Calculated properties

MgCo (space group No. 227), double counting: fixed, kelvin: 600 | PBEsol+DMFT at 600 K with a fixed double counting | proportion of states on the magnetic ions at the poorer edge of the DMFT band gap, defined as 0 if the gap is absent or set by a broad band 0.00 %
Na9Ni7Al12O36 (space group No. 12) | r²SCAN | ΔHf -2.25 eV atom⁻¹
Fe7Co3Al10 (space group No. 10), (20-1) slab | GGA-PBEsol | surface formation energy 2.39 J/m^2
Mo5O12 (space group No. 230) | r²SCAN+U | magnetic moment per atom 0.00 μB per atom
lanthanum yttriate (space group No. 8) | r²SCAN | calculated VBM–CBM gap 3.83 eV
In2TeS4 (space group I4/m), (100) surface | r²SCAN+rVV10 | surface formation energy 0.39 J/m^2
ZnHfRuO6 (space group P2/c) | r²SCAN | magnetic moment per atom 0.00 μB per atom
Ru2OsO6 (space group No. 136) | r²SCAN | density 8.54 g/cm³ | energy above the convex hull of competing phases -5 meV atom⁻¹ | cohesive energy per atom 5.36 eV atom⁻¹ | N(EF) 0.42 per eV per atom
Co5GaB2 (space group No. 71) | r²SCAN | maximum on-site magnetic moment 1.81 μ_B | net magnetization 0.89 T | spin polarization ratio at the Fermi energy (absolute value) 35 % | energy by which FM order is favored over the best competing order 11 meV per magnetic atom
Fe4OTe5 (space group Pmc21) | HSE | calculated smallest direct band-gap energy Eg,dir 1.05 eV | calculated Eg^SOC 1.01 eV
Y2ZrGeSe6 (space group No. 146), without spin polarization | r²SCAN+rVV10 | cell volume per atom 26.6 Å3/atom
RbAgMoS4 (space group No. 82), (310) slab | r²SCAN+rVV10 (remark: may be polar) | surface formation energy 0.31 J/m^2